{"formula": "Bi4Te3Se3", "sg": "R-3m", "xc": "PET-MAD-S 1.6+D3(BJ) (machine-learned potential)", "remark": "doubtful: the cell and its end members may not have kept one structure", "E_mix (ref. Bi2Te3 and Bi2Se3, both R-3m) [meV atom⁻¹]": 5.552}